Compound & Symmetry & System & Functional & Remark & Result \\
\hline
ordered Al0.625In0.125Ga0.25Te0.5Se0.5 & Pm, #6 & - & r2SCAN+D3(BJ) & - & mean electron effective mass 0.18 m_e \\
intermetallic Zr3NbCu2 & P4/mmm, #123 & - & rMS-RPBEl & - & density of states within about 0.2 eV of the Fermi level 1.211 states/eV per atom \\
CaAg2SiSe4(100) & I222, #23 & 3.5 Å film & HISS & - & computed band gap 3.30 eV \\
CuAsTe3 & P21 & S substituting for As, 1 in 8 & r2SCAN & - & computed widest gap near the Fermi level 0.243 eV; computed gap between filled and empty levels 0.000 eV \\
vanadium aluminum oxide VAlO3 & P2_1/m, #11 & (100)-oriented surface, 19.6 Å film & vdW-DF2 & not the ground state & electron affinity 4.72 eV \\
Fr5PtPoO2 & P4/mmm, #123 & neutral Pt-site vacancy, 36-atom cell & r2SCAN & - & mean outward shift of the defect site's first shell of neighbours 0.383 Å; largest shift of a host atom 0.383 Å \\
zirconium molybdenum tungsten oxide ZrMoWO8 & Cc, #9 & - & r2SCAN & doubtful & hole mass (harmonic mean over directions) 2.166 m_e \\
PtTe2 & P-3m1 & Na substituting for Pt, 1 in 9 & PBEsol & - & lattice constant a 4.087 Å; lattice constant c 5.179 Å; mean distance from the doped site to its 6 nearest neighbours 2.945 Å; change in volume per atom 2.651 % \\
Ca3CuN2O(110) & P4/mmm, #123 & 12.3 Å film & PBEsol & - & surface energy 0.70 J/m2 \\
ordered Hf0.5Ti0.5Te2(110) & Imma, #74 & 5.5 Å film & r2SCAN & - & mean distance to the nearest neighbour 2.688 Å; distance between the film's outermost nuclei 3.494 Å; shortest distance between two atoms 2.647 Å \\
BiInTe3 & P21/m & sheet, 1 layer & HSE06+D3 & - & computed band gap 1.08 eV \\
beta-Ta2N & - & B-on-N substitution (site 2 of 2), 1 in 9 & r2SCAN+SOC & - & density of states within about 0.4 eV of the Fermi level 0.297 states/eV per atom \\
intermetallic Pt4Pd3(010) & Immm, #71 & 9.8 Å film & r2SCAN & - & work function 5.48 eV \\
intermetallic Mg6ZnIn2 & P-62m, #189 & - & HSE06 & - & density of states within about 0.4 eV of the Fermi level 0.344 states/eV per atom \\
Ni2SeS3 & - & neutral Se vacancy in a sheet, 36-atom cell & HSEsol & - & computed widest gap near the Fermi level 0.601 eV; computed gap between filled and empty levels 0.601 eV \\
CdHg3STe3 & Amm2 & Sb substituting for Te (next to 4 Hg), 16.7% Sb & r2SCAN & - & computed gap between filled and empty levels 0.000 eV \\